We ran HSE06 on orthorhombic Zr3Bi2Sb (Cmcm) and found that its formation energy per atom is -0.7 eV atom⁻¹.
When tetragonal Ca2LiPt4Ge3 (P-4m2) is calculated with MACE-MPA-0 (machine-learned potential), the formation energy per atom is -0.8 eV atom⁻¹.
We ran GGA-PBEsol on monoclinic ordered Sn0.375Ge0.625Se (Cm) and found that its formation energy per atom is -0.3 eV atom⁻¹.
Measurements on HgGa2Se4 (I-4) find a density of 6.1 g/cm³ (tetragonal) and a = 5.715, c = 10.78 Å (defect chalcopyrite, 298 K). When defect chalcopyrite HgGa2Se4 (I-4) is calculated with r²SCAN, the ρ is 5.947 g/cm3, the average distance from each atom to its closest neighbor is 2.460 Å, the lattice parameter along the a axis is 5.811 Å, the lattice parameter c is 10.85 Å and the mean distance d_avg of the 3 nearest atoms from the Se site is 2.509 Å.
We ran rev-vdW-DF2 on rhombohedral La2GeCl2 (R-3m) and found that its volume per atom is 30 A^3/atom.
When tetragonal Yb4Bi2O (I4/mmm) is calculated with HSE06 (remark: 4f levels left out), the calculated band-gap energy is 1.1 eV.
When hexagonal BaPt3Cu2 (P6/mmm) (-2.4% strain applied along the [0001] axis) is calculated with r²SCAN, the volume per atom is 18 A^3/atom.
We ran HSE06+D3(BJ) on monoclinic C4F12O5Sb2 (C2/c) (pressure: 1 GPa) and found that its calculated band-gap energy is 6.3 eV.
When tetragonal CsBe4As3 (P4/mmm) (-1.5% strain applied along the [001] axis) is calculated with r²SCAN, the calculated band-gap energy is 1.0 eV.
When BaZn2Si2O7 (Cmcm) (+1.5% shear strain between [100] and [001]) is calculated with GGA-PBEsol, the strong-absorption onset (α = 10 μm⁻¹) is 5.136 eV, the optical reflectivity at a wavelength of 589 nm is 8.350 %, the real refractive index (589 nm) is 1.813, the optical constant k at λ = 589 nm is 0.000, the real refractive index (193 nm) is 2.082 and the optical constant k at λ = 193 nm is 0.334.
We ran HSEsol on CoAg3Au3In5 (P3m1) (remark: doubtful: the run may have ended in a false, metastable or unconverged electronic or spin state) and found that its electronic density of states near the Fermi level (within about 0.4 eV) is 0.369 states/eV per atom, its spin polarization near EF is -15.56 % and its largest atomic spin magnetic moment is 2.623 μ_B.
We ran r²SCAN on tetragonal Br (I4/mmm) and found that its electronic density of states near the Fermi level (within about 0.2 eV) is 0.409 states/eV per atom and its average band velocity magnitude at EF is 13.32 10⁵ m/s.
We ran GGA-PBEsol on monoclinic Cs2Mg2KTlTe4 (Cm) ([100], [010] shear strain component = +3%) (remark: doubtful) and found that its electron band mass is 0.41 m0.
When tetragonal KNaCu2C4 (P4/mmm) is calculated with r²SCAN, the strong-absorption onset (α = 10 μm⁻¹) is 2.178 eV, the optical reflectivity at a wavelength of 589 nm is 22.25 %, the real refractive index (589 nm) is 2.736, the optical constant k at λ = 589 nm is 0.344, the real refractive index (193 nm) is 1.493 and the optical constant k at λ = 193 nm is 0.456.
When MnFe3Co (I4mm) is calculated with r²SCAN (remark: doubtful), the formation energy per atom is 0.0 eV atom⁻¹.
We ran HSE06 on trigonal BaSrSc4O8 (P-31m) and found that its calculated smallest direct gap is 5.625 eV.
When triclinic In2SnS5 (P1) is calculated with r²SCAN, the electron band mass is 0.30 m0.
We ran PBEsol+D3 on Na2CdSTe (P3m1) and found that its hole effective mass mh* harmonically averaged over directions is 0.331 m0, its G_VRH is 16.78 GPa, its polycrystalline Young's modulus (Hill) is 43.52 GPa, its elastic stiffness constant C11 is 63.62 GPa and its elastic stiffness constant C12 is 33.49 GPa.
In experiments on Kr (solid, Fm-3m), the electron mass is 0.5 m_e (from Wannier series of methyl iodide impurity, impurity absorption spectra). We ran HSE06+D3 on Kr (P63/mmc) and found that its electron band mass is 0.52 m0.
We ran GGA-PBEsol on tetragonal In4B2Sb3As3 (P-4m2) and found that its volume per atom is 25 A^3/atom.
When ErAgPb (P-62m) is calculated with GGA-PBEsol, the magnetization M is 0.8 μB per atom.
We ran optB88-vdW on trigonal Mn3Fe2Pt (P3m1) (remark: not the ground state; doubtful: it includes the strain energy of another functional's geometry) and found that its formation energy per atom is 0.3 eV atom⁻¹.
When a 2D form of ordered GeSe0.5Te0.5 is calculated with rMS-RPBEl (remark: doubtful), the ionization potential is 3.9 eV.
We ran PET-OMat-S (machine-learned potential) on tetragonal TiPt7 (I4/mmm) (+0.5% isotropic strain within the (001) plane) and found that its volume per atom is 16 A^3/atom.